First-principles data

Within r2SCAN+rVV10 on rescaled r2SCAN geometries, an interstitial I atom (I_{i}) in W (Im-3m) (at 1 bar I2, assuming no compound formation) (remark: not checked against measurements; the small cell strains the interstitial, raising its energy) is found to have a common logarithm of the equilibrium I-to-host atom ratio in solid solution at 100 °C of -203.0, a common logarithm of the equilibrium I-to-host atom ratio in solid solution at 400 °C of -114.5 and a common logarithm of the equilibrium I-to-host atom ratio in solid solution at 800 °C of -73.4.